Calculated properties

With r2SCAN, we obtain for TiNbFe₄ [No. 216] a volume of 13.4 Å³ per atom.

Calculations on Ba₆Mg₅In [No. 71] with r2SCAN yield a volume of 41.2 Å³ per atom.

Calculations on BaZn₂Si₂ [No. 139] with r2SCAN yield a volume of 20.4 Å³ per atom.

With r²SCAN+rVV10, we obtain for Al₂Se₂IBr [No. 8] a volume of 30.3 Å³ per atom.

Calculations on TiNiSi-type MnNiGe with r2SCAN yield a volume of 13.2 Å³ per atom.

With r2SCAN, we obtain for LuFe₄Ge₂ [No. 136] a volume of 14.8 Å³ per atom.

With r²SCAN+rVV10, we obtain for CaAgSb₂ [No. 129] a volume of 25.1 Å³ per atom.

With r²SCAN+U, we obtain for CsRb2UF8 [I-4m2] a volume of 20.3 Å³ per atom.

Calculations on LiB13C2 [Imma] with r2SCAN yield a volume of 7.7 Å³ per atom.

Calculations on Na₂CuMnS₄ [No. 5] with r2SCAN yield a volume of 21.1 Å³ per atom.

Calculations on Ca₃RhN₃ [No. 63] with r2SCAN yield a volume of 15.6 Å³ per atom.

Calculations on ScMgZrZn [No. 216] with r2SCAN yield a volume of 20.1 Å³ per atom.

Calculations on MnFe₂I₈ [No. 12] with r²SCAN+U+rVV10 yield a volume of 38.1 Å³ per atom.

With r²SCAN+U, we obtain for ZnNiAl4O8 [R3m] a volume of 9.4 Å³ per atom.

With r2SCAN, we obtain for YZn₂Al [No. 63] a volume of 18.5 Å³ per atom.

With r2SCAN, we obtain for CaZn₃Al₂ [No. 63] a volume of 18.5 Å³ per atom.

Calculations on BaIrSn [No. 14] with r2SCAN yield a volume of 29.7 Å³ per atom.

Calculations on RhBiSb [P21/c] with r2SCAN yield a volume of 23.4 Å³ per atom.

Calculations on Fe4Co8Ga3Ge [R-3m] with r2SCAN yield a volume of 11.4 Å³ per atom.

Calculations on Ti₃RhAl₂N [No. 227] with r2SCAN yield a volume of 13.5 Å³ per atom.

With r2SCAN, we obtain for Ca₃Zn₂In₄ [No. 12] a volume of 25.0 Å³ per atom.

Calculations on CoSbTe [No. 198] with r2SCAN yield a volume of 20.3 Å³ per atom.

With r2SCAN, we obtain for Bi₂CrS₄ [No. 12] a volume of 23.5 Å³ per atom.

Calculations on Na₃PmTb₂Se₆ [No. 12] with r²SCAN+rVV10 yield a volume of 25.7 Å³ per atom.

Calculations on LuUF₆ [No. 225] with r²SCAN+U yield a volume of 22.3 Å³ per atom.

Calculations on Ag₈InSn₂ [No. 12] with r2SCAN yield a volume of 20.2 Å³ per atom.

With r²SCAN+rVV10, we obtain for ReCl2F6 [Pc] a volume of 17.8 Å³ per atom.

With r2SCAN, we obtain for KSr2Ta3O10 [P4/mmm] a volume of 14.6 Å³ per atom.

With r²SCAN+rVV10, we obtain for Na₄Ca₂SnAs₄ [No. 9] a volume of 26.1 Å³ per atom.

Calculations on Mg5In2Ga2 [Cmce] with r2SCAN yield a volume of 21.9 Å³ per atom.

With r2SCAN, we obtain for BaCu2SnS4 [C2] a volume of 24.2 Å³ per atom.

Calculations on γ′-Pt₃Al with r2SCAN yield a volume of 14.7 Å³ per atom.